We ran HSE06 on r²SCAN geometries on a Ga atom (neighbours O at 1.87, 1.91, 1.93, 1.93 and 2.07 Å; nearest metal Ga at 2.99 Å; 5.38 Å from the defect) at an O vacancy holding one H (charge 0; as H on metal; the missing O was bonded to 2 Ga and 1 Zn; nearest metals Zn at 1.7 Å, Ga at 1.8 Å, Ga at 2.2 Å, Zn at 3.8 Å and Zn at 3.8 Å) in amorphous GaZnO_x (Ga/Zn = 2/1) (remark: a learned potential made the glass; the structure isn't a minimum in HSE06; it may ionize in a larger cell; this form is never the stable one in HSE06) and found that its s-orbital spin population in the atom's PAW sphere is 0.006 electrons, its p-orbital spin population in the atom's PAW sphere is 0.003 electrons and its d-orbital spin population in the atom's PAW sphere is 0.001 electrons.
We ran LAK on r²SCAN geometries on an In atom (neighbours O at 2.09, 2.13, 2.16, 2.23, 2.26 and 2.51 Å; nearest metal Ga at 3.12 Å; 3.73 Å from the defect) at an O vacancy holding one H (charge 0; as H on metal; the missing O was bonded to 1 In, 1 Ga and 1 Zn; nearest metals Ga at 1.7 Å, Zn at 2.2 Å, In at 2.6 Å, Zn at 3.1 Å and Zn at 3.5 Å) in low-density non-crystalline InGaZnO4 (mass density 5.53 g/cm³) (remark: a learned potential made the glass; this form is never the stable one in HSE06) and found that its s-orbital spin population in the atom's PAW sphere is 0.001 electrons, its p-orbital spin population in the atom's PAW sphere is 0.000 electrons and its d-orbital spin population in the atom's PAW sphere is 0.000 electrons.
We ran DFT (r2SCAN) on a Ga atom (neighbours O at 1.83, 1.89 and 1.93 Å; nearest metal Zn at 2.74 Å; 2.14 Å from the defect) with the most spin in its sphere at an O vacancy holding one H (charge 0; as H on metal; the missing O was bonded to 2 Ga and 1 Zn; nearest metals Zn at 1.7 Å, Ga at 2.1 Å, Ga at 2.1 Å, Ga at 3.4 Å and Zn at 3.4 Å) in amorphous GaZnO_x (Ga/Zn = 1/2) (remark: a learned potential made the glass; it may ionize in a larger cell; this form is never the stable one in HSE06) and found that its s-orbital spin population in the atom's PAW sphere is 0.161 electrons, its p-orbital spin population in the atom's PAW sphere is 0.114 electrons and its d-orbital spin population in the atom's PAW sphere is 0.001 electrons.
We ran DFT (r2SCAN) on an O atom (neighbours Ga at 1.81 Å (which has 4 O), Zn at 1.90 Å (4 O), Zn at 1.97 Å (5 O); 2.46 Å from the defect) at an O vacancy with two H 3.8 and 4.0 Å away (charge +1; as unbonded H and H on metal; the missing O was bonded to 3 Ga; the metals nearest to the vacant site are Ga at 1.7 Å, Ga at 2.1 Å, Ga at 2.5 Å, Ga at 3.0 Å and Ga at 3.4 Å) in amorphous Ga-Zn oxide (Ga:Zn = 5:1) (remark: a learned potential made the glass; this form is never the stable one in HSE06) and found that its s-orbital spin population in the atom's PAW sphere is 0.003 electrons and its p-orbital spin population in the atom's PAW sphere is 0.053 electrons.
We ran DFT (r2SCAN) on an In atom (neighbours O at 2.02, 2.13, 2.14, 2.23 and 2.29 Å; nearest metal Zn at 3.00 Å; 4.92 Å from the defect) at an O vacancy with one H 2.4 Å away (charge 0; as H on metal; the missing O was bonded to 1 Ga and 2 Zn; the metals nearest to the vacant site are Zn at 1.6 Å, Ga at 1.8 Å, Ga at 2.7 Å, Zn at 2.9 Å and Zn at 3.4 Å) in amorphous In-Ga-Zn oxide (In:Ga:Zn = 1:3:6) (remark: a learned potential made the glass; this form is never the stable one in HSE06) and found that its s-orbital spin population in the atom's PAW sphere is 0.002 electrons, its p-orbital spin population in the atom's PAW sphere is 0.002 electrons and its d-orbital spin population in the atom's PAW sphere is 0.001 electrons.
When an O atom (neighbours Zn at 1.94 Å (which has 4 O), In at 2.05 Å (3 O), In at 2.14 Å (5 O); 4.84 Å from the defect) at an O vacancy holding one H (charge 0; as H on metal; the missing O was bonded to 2 In and 2 Zn; nearest metals Zn at 1.8 Å, Zn at 2.1 Å, In at 2.5 Å, In at 2.8 Å and In at 3.1 Å) in amorphous InZnO_x (In/Zn = 2/1) is calculated with HSE06 on r²SCAN geometries (remark: a learned potential made the glass; it may ionize in a larger cell; this form is never the stable one in HSE06), the s-orbital spin population in the atom's PAW sphere is 0.008 electrons and the p-orbital spin population in the atom's PAW sphere is 0.060 electrons.
We ran LAK on r²SCAN geometries on an In atom (neighbours O at 2.14, 2.14, 2.15, 2.21 and 2.29 Å; nearest metal Ga at 3.20 Å; 3.0 Å from the defect) at an O vacancy holding one H (charge 0; as H on metal; the missing O was bonded to 1 In and 2 Ga; nearest metals Ga at 1.7 Å, In at 2.1 Å, Ga at 2.4 Å, In at 3.0 Å and Ga at 3.6 Å) in amorphous In-Ga oxide (In:Ga = 1:2) (remark: a learned potential made the glass; it may ionize in a larger cell; this form is never the stable one in HSE06) and found that its s-orbital spin population in the atom's PAW sphere is 0.021 electrons, its p-orbital spin population in the atom's PAW sphere is 0.012 electrons and its d-orbital spin population in the atom's PAW sphere is 0.005 electrons.
When an O atom (neighbours Ga at 1.78 Å (which has 3 O), Zn at 1.94 Å (5 O), Zn at 2.03 Å (5 O); 3.08 Å from the defect) at an O vacancy holding one H (charge 0; as H on metal; the missing O was bonded to 1 In and 2 Ga; nearest metals Ga at 1.7 Å, In at 2.2 Å, Ga at 2.9 Å, Ga at 3.2 Å and Ga at 3.6 Å) in amorphous In-Ga-Zn oxide (In:Ga:Zn = 1:4:1) is calculated with LAK on r²SCAN geometries (remark: a learned potential made the glass; it may ionize in a larger cell; this form is never the stable one in HSE06), the s-orbital spin population in the atom's PAW sphere is 0.005 electrons and the p-orbital spin population in the atom's PAW sphere is 0.084 electrons.